Compound	Symmetry	System	Functional	Shortest Ag–Se bond length, q = +1 [angstrom]	Shortest Ag–Se bond length, q = -1 [angstrom]	Shortest Ag–As bond length, q = -3 [angstrom]
arsenic(III) selenide (As2Se3)	C2/m	interstitial Ag	r²SCAN+rVV10	2.73	2.67	2.54